Computed values

r2SCAN meta-GGA run on indium gallium nitride InGaN2 (No. 26) finished: a = 3.349 Å, cell parameter along the b axis = 5.861 Å, c lattice constant = 5.462 Å, crystal density = 6.585 g/cm3, avg. NN distance r_NN = 2.003 Å
r2SCAN meta-GGA run on Ta3WCo8 intermetallic (No. 160), no spin finished: density of states within about 0.4 eV of the Fermi energy = 1.380 states/eV per atom, energy relative to the ferromagnetically initialized state = 114.1 meV per Co atom
rMS-RPBEl run on La4Ga3FeO12 (P-1) finished: magnetic moment per atom = 0.2 Bohr magnetons per atom
HSE06+D3(BJ) run on TiPt2S2Se4 (P3m1), at 1 GPa finished: density of states within about 0.2 eV of the Fermi energy = 0.160 states/eV per atom
DFT (PBEsol) run on W5Mn3 (P4/mmm) finished: E_form = 0.2 eV atom⁻¹
LC-ωPBE run on C10H8N2S2 (No. 14) finished: calculated bandgap = 8.6 eV
HSE06 hybrid DFT run on Ti3B2O (No. 71) finished: density of states within about 0.4 eV of the Fermi energy = 0.163 states/eV per atom
vdW-DF2 run on C30H15IN9 (No. 1), at 1 GPa (remark: doubtful: the cell isn't fully relaxed) finished: magnetic moment per atom = 0.0 Bohr magnetons per atom
WC run on ZrTaNb intermetallic (No. 156), -1.2% biaxial strain in the (0001) plane finished: density of states within about 0.2 eV of the Fermi energy = 1.351 states/eV per atom, average electron speed at the Fermi level = 3.017 10⁵ m/s, strain energy = 3.539 meV atom⁻¹, average of the two in-plane principal stresses (tension taken as positive) = -2.677 GPa
DFT-LDA run on LiO (dilithium peroxide) (No. 194), started as wurtzite (remark: doubtful) finished: average electron speed at the Fermi level = 1.875 10⁵ m/s
HSE06 hybrid DFT run on Pt3Ni3Cd2 intermetallic (No. 47), spins ferromagnetic finished: magnetic moment per atom = 0.3 Bohr magnetons per atom
r²SCAN+rVV10 run on Sr6Ga2O (Fm-3m) finished: density of states within about 0.2 eV of the Fermi energy = 1.174 states/eV per atom